Computed values

LiTlTc2O8 in C2/m, monoclinic by r2SCAN meta-GGA → energy separation between the two highest valence bands 0.53 eV